PBE predicts that a sheet of CoCl2 (+1.2% biaxial strain in its plane) has a maximum local spin moment of 2.517 μB, an elastic strain energy of 1.599 meV/atom and an average in-plane stress (tensile positive) of 0.576 N/m.
PBE predicts that FeNi5O6 [C2/m] (-1% biaxial strain in the (001) plane) (remark: not the ground state) has a maximum local spin moment of 3.575 μB and a mean in-plane stress σ∥ (positive = tensile) of -2.187 GPa.